{"compound": "In2Al2SnTe4", "space_group": "C2", "method": "HSE06", "calculated min. direct gap [eV]": 1.80}
{"compound": "Ca3BiTe2(01-11) surface", "space_group": "P-3m1", "method": "r²SCAN+rVV10", "work function Φ [eV]": 2.80}
{"compound": "Bi4CuRh4SnIr3Te3Se8", "space_group": "R3", "method": "r²SCAN+rVV10", "volume [Å³/atom]": 20.8}
{"compound": "Ta3C2", "space_group": "P-3m1", "method": "r2SCAN", "formation energy per atom [eV per atom]": -0.69}
{"compound": "CaNiCo2O6", "space_group": "Cm", "system": "temperature: 300", "method": "Boltzmann equation in PET-MAD, on a structure that the potential relaxed and DFT didn't", "MLIP-BTE fraction of phonon thermal conductivity arising from intermode tunneling at 300 K [%]": 1.00, "four-phonon scattering fraction for heat-carrying phonons at 300 K (BTE, MLIP) [%]": 5.0, "cutoff MFP giving half of the total lattice thermal conductivity at 300 K by the BTE with a machine-learned force field [nm]": 46.7, "aa component of the lattice thermal conductivity tensor at 300 K (phonon Boltzmann equation, ML interatomic potential) [W/(m·K)]": 40.32, "lattice thermal conductivity along the b axis at 300 K from the Boltzmann transport equation with a machine-learning potential [W/(m·K)]": 42.36, "κ_L,c(300 K) from MLIP + phonon BTE [W/(m·K)]": 12.14}
{"compound": "Li2Cu5Be6", "space_group": "R-3m", "method": "r2SCAN", "volume [Å³/atom]": 10.1}
{"compound": "BaMg2Zn4", "space_group": "I4/mmm", "method": "r²SCAN, from the optical spectrum", "conduction-electron plasma energy [eV]": 4.34}
{"compound": "Ti6Sn7O26", "space_group": "P-421m", "method": "r2SCAN", "magnetic moment per atom [μ_B/atom]": 0.00}
{"compound": "Zr2S", "space_group": "P63/mmc", "method": "r2SCAN", "volume [Å³/atom]": 20.1}
{"compound": "vanadium nitride", "space_group": "P63mc", "method": "r2SCAN", "crystallographic density D_x [g/cc]": 5.11, "energy above the convex hull of competing phases [meV atom⁻¹]": 389, "atomisation energy per atom [eV per atom]": 5.70, "density of states at the Fermi energy [per eV per atom]": 0.45, "observed": "VN (NaCl type, Fm-3m): cohesive energy = 6.395 eV per atom; VN (cubic, Fm-3m): density = 6.11 g/cm³"}
{"compound": "Y3TaO7", "space_group": "C2221", "method": "r²SCAN, Reuss's bound at 300 K", "r2SCAN-calculated K_Reuss at 300 K [GPa]": 140.5}
{"compound": "SiO(SeO3)", "space_group": "C2/m", "method": "derived from HSE06, and from the Bethe-Salpeter equation (on r²SCAN's bands, from G0W0's gap), with any spin-orbit correction", "first bright exciton energy with spin-orbit correction [eV]": 5.19}
{"compound": "Li2YScSe2S2(01-18) surface", "space_group": "R-3m", "method": "r2SCAN", "γ_surf [J/m^2]": 0.47}
{"compound": "B20 RhSn", "method": "r2SCAN", "G [GPa]": 63, "Young's modulus E [GPa]": 166}
{"compound": "rhombohedral BiAlO3", "space_group": "R3c", "method": "HSE06 with spin-orbit coupling", "HSE06 lowest direct band gap minus fundamental band gap, both including spin–orbit coupling [eV]": 0.03, "valley splitting at the valence band maximum (HSE06) [meV]": 0.000, "Rashba contribution to the spin texture at the conduction band edge (HSE06) [%]": 87}
{"compound": "ordered Mg0.25Cd0.5Zn0.25As(001) surface", "space_group": "P21", "method": "r2SCAN", "γ_surf [J/m^2]": 0.49}
{"compound": "Tl2PtAs4Se8", "space_group": "P-1", "method": "r²SCAN+rVV10", "volume [Å³/atom]": 26.9}
{"compound": "PbBiTeI3(001) surface", "space_group": "P-4m2", "method": "r²SCAN+rVV10", "valence band maximum below the vacuum level [eV]": 5.76}
{"compound": "CoSbS", "space_group": "Pbca", "method": "r2SCAN", "G [GPa]": 91, "Young's modulus E [GPa]": 218}
{"compound": "BaY3(O2)F9", "space_group": "P-6m2", "method": "HSE06", "calculated energy gap [eV]": 6.61}
{"compound": "Cu2CdO4", "space_group": "I41/a", "method": "r2SCAN", "volume [Å³/atom]": 10.7}
{"compound": "Sc2AsSe", "space_group": "I41/amd", "method": "r2SCAN", "magnetic moment per atom [μ_B/atom]": 0.00}
{"compound": "K2SnNb3O8F", "space_group": "Cm", "method": "r2SCAN", "G [GPa]": 79, "Young's modulus E [GPa]": 203}
{"compound": "Fe2CoRh", "space_group": "P4/mmm", "method": "G0W0@PBEsol", "electron lifetime at 2 eV (G0W0 on PBEsol) [fs]": 2.2, "electron λ_inel (2 eV, G₀W₀ on PBEsol) [nm]": 1.5, "electron λ_inel (5 eV, G₀W₀ on PBEsol) [nm]": 1.1, "τ_h at 2 eV (G₀W₀, PBEsol starting point) [fs]": 5.1, "hot-hole inelastic scattering length at 2 eV by G0W0 starting from PBEsol [nm]": 0.7, "majority-to-minority electron IMFP ratio λ↑/λ↓ at 2 eV from G₀W₀ with a PBEsol starting point": 22.1}